Simulation summary

the reaction Ni(Me-amd)2(g) + SiH4(g) → Ni(s) + [CH3][N]1[SiH]2[N]([CH3])[C]12[CH3](g) + C2H6(g) + 2 CH2NH(g), Me-amd: N,N'-dimethylacetamidinate by CCSD(T) with measured sublimation enthalpies -> reaction enthalpy at 298 K 0.72 eV
reaction of gaseous TiI4 with 6 SiHCl3(g) to give solid TiSi2, 4 SiCl3I(g) and 6 HCl(g) by ωB97M(2) with measured sublimation enthalpies and rev-vdW-DF2's formation energy of the solid (remark: the same calculation in ωB97M-V missed its lab check) -> reaction enthalpy at 298 K 4.58 eV
the reaction CoCp2(g) + 5/7 (CH3)3CNH2(g) → Co(s) + 15/7 CpH(g) + 5/7 CH3C(CH2)NH2(g) by ωB97M(2) with measured sublimation enthalpies (remark: the same calculation in ωB97M-V missed its lab check) -> reaction enthalpy at 298 K 2.22 eV